HfZr2Se3Te3, tellurium-site bromine (site 3 of 3) in a sheet, site fraction 1/9 | r²SCAN | lattice constant a 3.878 Å | lattice constant b 20.23 Å | height between the outermost atoms 3.736 Å | mean distance from the doped site to its 3 nearest neighbours 2.855 Å | change in area per atom -0.685 %